At the r²SCAN+rVV10 level, the reaction Si-OH + HF → Si-F + H2O of one molecule with one Si-OH bond in Si$_{36}$O$_{75}$H$_{6}$ model of amorphous SiO$_{2}$ with a 1:6 OH-to-Si ratio (at one 1.62 Å bond picked for a low transition state, with the attacked Si bonded to 4 O, and the leaving O to 1 H and 1 Si at an angle of 118° to the bond, in the product) (remark: the glass is a bond-switching model) shows a Bader charge of the attacked Si of 3.26 e and a Bader charge of the molecule's F of -0.85 e.
At the r²SCAN+rVV10 level, the reaction Si-N + NH3 → Si-NH2 + H-N of one molecule with one Si-N bond in non-crystalline SiCN hydrogenated to 39 at.% H (cell formula Si$_{36}$N$_{22}$C$_{28}$H$_{54}$) (at one 1.77 Å bond picked for a low transition state, with the attacked Si bonded to 3 N and 1 C, and the leaving N to 3 Si at angles of 118° and 122° to the bond, before the molecule comes) (remark: the glass is a bond-switching model) shows a Bader charge of the attacked Si of 3.03 e and a Bader charge of the leaving N of -2.31 e.